{"formula": "ZnRe2O8", "sg": "P-3m1, #164", "xc": "TASK", "remark": "doubtful", "hole effective mass (harmonic mean over directions) [mₑ]": 2.524}
{"formula": "SrCa5Se6", "sg": "P-62m", "xc": "DFT (r2SCAN)", "hole effective mass (harmonic mean over directions) [mₑ]": 0.393, "CaSe–SrSe mixing energy (P63/mmc endmembers as reference) [meV/atom]": 6.955}
{"formula": "AlPS4", "sg": "C2/m, #12", "case": "isolated sheet, 1 layer", "xc": "BLYP+D3", "hole effective mass (harmonic mean over directions) [mₑ]": 1.164}
{"formula": "HgZn4S3Se2", "sg": "Imm2, #44", "xc": "DFT-LDA", "hole effective mass (harmonic mean over directions) [mₑ]": 0.230}
{"formula": "NiSiSe", "sg": "Pca2_1, #29", "xc": "DFT (r2SCAN)", "remark": "doubtful: the gap is so narrow that the bands may be inverted", "hole effective mass (harmonic mean over directions) [mₑ]": 0.369}
{"formula": "Cs2AuH5", "sg": "I4mm, #107", "xc": "TASK", "hole effective mass (harmonic mean over directions) [mₑ]": 1.956}
{"formula": "SrMg5SeS5", "sg": "P1, #1", "xc": "DFT-LDA", "hole effective mass (harmonic mean over directions) [mₑ]": 0.531}
{"formula": "NaLiMnI3Br", "sg": "P1, #1", "xc": "DFT (r2SCAN)", "hole effective mass (harmonic mean over directions) [mₑ]": 1.377, "isotropic shear modulus μ (Hill approximation) [GPa]": 2.28, "Young's modulus (Voigt–Reuss–Hill average) [GPa]": 6.20, "highest spin moment of any atom [μ_B]": 4.484, "NaLiMnI4–NaLiMnBr4 mixing energy (I-4 endmembers as reference) [meV/atom]": 1.070, "Poisson's ratio νH in the Hill approximation": 0.362}